Computed values

r²SCAN predicts that chlorine segregated at the Ru(0001)∥Ta-terminated WC-type TaN(0001) coincidence interface (lowest-energy site, one solute atom per 1.01 nm², 16:13 surface unit cell match, twist angle 13.9°, TaN strain 2.2% and 2.2%) (remark: an idealized interface, with no sites tried inside the TaN) has a d_min(Cl-Ru) at the Cl solute of 2.32 Å, a d_min(Cl-Ta) at the Cl solute of 2.52 Å, a net atomic charge of the Cl solute (Bader) of -0.63 e, a Hirshfeld magnetic moment on the Cl solute atom of 0.00 μB and a site volume of the Cl solute from Voronoi tessellation of 14.2 Å³.
r²SCAN predicts that a free-standing (101) nanofilm (thickness 0.75 nm) of tetragonal CuAl2 (space group I4/mcm, #140) (slab of 12 atomic layers cleaved to leave Al 0.34 Å above the underlying Cu plane on each face, upper face carrying an ordered array of 4.3 N adatoms per nm²) (remark: partly reconstructed from the ideal cut) has a DOS(EF) normalised by the number of atoms in the conductor of 0.228 states/(eV atom).
harmonic transition-state theory on optB88-vdW//rev-vdW-DF2 predicts that hydrogen loss from adsorbed CH2CCHCCH2 (CH2CCHCCH2* → CH2CCHCCH* + H*) on the Ni/Si-terminated NiSi(010) slab with bulk axes b < a < c (remark: the same calculation in rev-vdW-DF2 missed its lab check on barriers; the barrier may be too low, as DFT didn't follow the whole path) has a log10 of the rate constant of the forward reaction in s⁻¹ at 200 °C of 0.7, a log10 of the rate constant of the forward reaction in s⁻¹ at 300 °C of 2.9, a log10 of the rate constant of the forward reaction in s⁻¹ at 400 °C of 4.4 and a 300 °C reverse rate constant per site at unit coverages, log10(k/s⁻¹) of 3.7.
r2SCAN-D4//ωB97X-D3(BJ) gives the reactant complex of the gas-phase abstraction Ta((CH3)3CN)(N(CH3)2)3 + CH3 → Ta((CH3)3CN)(CH3NCH2)(N(CH3)2)2 + CH4 (multiplicity: doublet) (remark: not checked against measurements) an enthalpy at 298 K with respect to the infinitely separated reactants of -4.1 kJ/mol.